Computed values

At the r²SCAN level, the Ge-H pair (Ge_Y–H_i) in C-type yttrium(III) oxide (in its lowest form at each charge) (remark: the pair may not be bound; not checked against measurements) shows a minimum principal component of the elastic dipole tensor, charge state -2, Fermi level at the valence band maximum (positive for expansion) of 5.5 eV, an intermediate principal value of the elastic dipole tensor (positive = expansive) for charge state -2, Fermi level at the VBM of 10.9 eV and a P_1 in the -2 charge state for E_F = E_v (elastic dipole principal values ordered P_1 ≥ P_2 ≥ P_3, positive for dilatation of the crystal) of 13.2 eV.